Simulation summary

LAK on r²SCAN geometries gives a Zn atom (bonded to 4 O; to 5 O without the defect; 3.68 Å from the defect) at an O vacancy (charge +2; the missing O was bonded to 3 In and 1 Zn; nearest metals In at 2.2 Å, In at 2.4 Å, Zn at 2.5 Å, In at 2.5 Å and Zn at 3.1 Å) in amorphous-phase InGaZnO4 (remark: such values missed their lab check; a learned potential made the glass) a nuclear quadrupole coupling constant C_Q of ⁶⁷Zn of 39.5 MHz.